DFT results

At the r2SCAN+rVV10 level, InGe3Te (P3m1) shows a bulk modulus of 33 GPa. At the HSE06 with spin-orbit coupling where it matters, at 300 K level, GeS (R3m) shows a HSE06 hole DOS mass of 1.28 m₀. According to Boltzmann equation in r2SCAN, CeHf7O16 (P-42m) (temperature: 300) has an average lattice thermal conductivity at 300 K (r2SCAN) of 7.5 W/(m K), a smallest principal value of the lattice thermal conductivity tensor at 300 K from the Boltzmann transport equation with r²SCAN of 4.39 W/(m K), a r2SCAN Boltzmann-transport lattice thermal conductivity anisotropy (highest/lowest direction) at 300 K of 2.06 and an average frequency-normalised phonon linewidth at 300 K (Boltzmann transport, r2SCAN) of 2.13 %. According to DFT-r2SCAN, K2Zn3Sn2Sb6 (I-4) has a net magnetization of 0.00 Bohr magnetons per atom. At the DFT-HSE06 level, Hg3Ta4O12 (R3m) shows a calculated VBM–CBM gap of 2.65 eV. According to r2SCAN, Reuss's bound at 300 K, corundum-type Mg4Ta2O9 has a r2SCAN-calculated K_Reuss at 300 K of 155.4 GPa. According to DFT-r2SCAN, CsMg6Al5Te14 (P1) has a bulk modulus of 26 GPa. According to DFT-r2SCAN, GdB3O6 (R3c) has a net magnetization of 0.00 Bohr magnetons per atom. According to DFT-r2SCAN, LiAu5Si (P4/mmm) has a net magnetization of 0.00 Bohr magnetons per atom. At the r2SCAN+U level, LaBiFe2O6 (R3) shows a maximum local magnetic moment of 3.93 μB, a μ_0M_s of 0.00 T and an energetic preference for ferromagnetism over the lowest-lying alternative ordering of -234.1 meV per magnetic atom. At the HSEsol level, CdSc2O4 (Pnma) shows a calculated VBM–CBM gap of 4.41 eV. At the r2SCAN+rVV10 level, the (301) surface of SnTe3O8 (Ia-3) shows a surface energy of 0.85 J/m2.